r2SCAN run on RbK2FeO4 (space group Fmm2) finished: computed least direct gap = 1.01 eV
HSE06 run on CsTl2TaS4 (space group P-42c) finished: computed least direct gap = 3.47 eV
HSE06 run on AgP3H6 (space group I212121) finished: computed least direct gap = 2.88 eV
HSEsol run on TlLuSe2 (space group R-3m) finished: computed least direct gap = 2.34 eV, density = 8.22 g/cm³, energy above competing phases = -65 meV/atom
r2SCAN+rVV10 run on Cs2LiRhCl6 (space group Fm-3m) finished: computed least direct gap = 1.56 eV
r2SCAN+U run on CuZn2Ti2F14 (space group P21) finished: computed least direct gap = 2.07 eV
r2SCAN run on Be2VN3 (space group Cmc21) finished: computed least direct gap = 2.10 eV
HSE06 run on CsAgBr2 (space group Cmcm) finished: computed least direct gap = 3.79 eV
r2SCAN run on Cs3Cl3F4 (space group I4/mcm) finished: computed least direct gap = 3.73 eV
HSE06 run on NaLiS (space group P-62m) finished: computed least direct gap = 4.14 eV
r2SCAN+U run on Li2Ni3RuO8 (space group P1) finished: computed least direct gap = 0.40 eV
HSE06 run on KMgScSe3 (space group R3m) finished: computed least direct gap = 3.16 eV
HSE06 run on Y3RhTe4 (space group Amm2) finished: computed least direct gap = 0.78 eV
HSE06 run on Li2BaTiO4 (space group I-42m) finished: computed least direct gap = 6.30 eV, density = 4.12 g/cm³, energy above competing phases = 32 meV/atom
HSE06 run on TaTe2Br6 (space group P-1) finished: computed least direct gap = 1.28 eV
HSE06 run on Au2SiS4 (space group C2/m) finished: computed least direct gap = 1.38 eV